formula	space group	case	functional	remark	result
CsCl-type AgCd	-	-	HSE06	not checked against measurements; the lattice has imaginary phonons at 295 K in one or more functionals	specific Sharvin conductance, (001) plane 0.818 ×10¹⁵ S/m²; specific Sharvin conductance, (110) plane 0.797 ×10¹⁵ S/m²; specific Sharvin conductance, (111) plane 0.847 ×10¹⁵ S/m²; ballistic conductance per area, mean over all planes 0.818 ×10¹⁵ S/m²
CuBi	Pmma, no. 51	DFT-r2SCAN optimised structure, b0 < a0 < c0	PBEsol	without dispersion, so weakly bound layers or chains may lie too far apart	specific Sharvin conductance, (111) plane 0.440 ×10¹⁵ S/m²
BaPt4Ge12	Im-3, no. 204	cell and coordinates from the r²SCAN meta-GGA	HSE06	-	specific Sharvin conductance, (001) plane 0.375 ×10¹⁵ S/m²; specific Sharvin conductance, (110) plane 0.378 ×10¹⁵ S/m²; specific Sharvin conductance, (111) plane 0.380 ×10¹⁵ S/m²
lacunar spinel GaTa4Se8	-	cell and coordinates from the r²SCAN meta-GGA	r²SCAN+SOC	-	specific Sharvin conductance, (001) plane 0.123 ×10¹⁵ S/m²; specific Sharvin conductance, (110) plane 0.126 ×10¹⁵ S/m²; specific Sharvin conductance, (111) plane 0.124 ×10¹⁵ S/m²